Calculated properties

bixbyite diindium trioxide, Mo-F pair (Mo_In–Fᵢ), charge +1, spin 1/2, on the In site with 6 O at a mean 2.19 Å, about C1 symmetry, nucleus: In with 6 O at 2.17 to 2.31 Å, 3.75 Å from the atom with the most spin
functional: HSE06
remark: the isotropic part lacks core polarization
indium-115 isotropic HFC constant: 52.3 MHz
anisotropic ¹¹⁵In hyperfine interaction constant b (A∥ = a + 2b): 2.93 MHz

indium gallium zinc oxide [P2/m], N-vacancy pair (N_O–V_In), Ga and Zn ordered in rows, charge +1, spin 1/2, on the In site with 6 O at a mean 2.19 Å and the O site with 1 Ga and 3 In at a mean 2.15 Å, about C1 symmetry, nucleus: In with 6 O at 2.13 to 2.42 Å, 2.84 Å from the atom with the most spin
functional: r²SCAN on HSE06 geometries
remark: the isotropic part lacks core polarization
indium-115 isotropic HFC constant: 19.3 MHz
anisotropic ¹¹⁵In hyperfine interaction constant b (A∥ = a + 2b): 2.04 MHz